## low-density a-InGaZnO₄ model with ρ = 5.24 g·cm⁻³, In atom (bonded to 5 O; 3.31 Å from the defect) at an O vacancy with one H 2.5 Å away (charge -1; as H on metal; the missing O was bonded to 1 In and 2 Zn; the metals nearest to the vacant site are Zn at 1.2 Å, In at 1.9 Å, Zn at 2.8 Å, Ga at 3.1 Å and Ga at 3.4 Å)
HSE06 on r2SCAN geometries results
remark: such values missed their lab check, which had only other elements; a learned potential made the glass; metals trap two of the electrons, and in HSE06 such forms are almost never as stable as charge +1
¹¹⁵In nuclear quadrupole coupling constant (C_Q): 44 MHz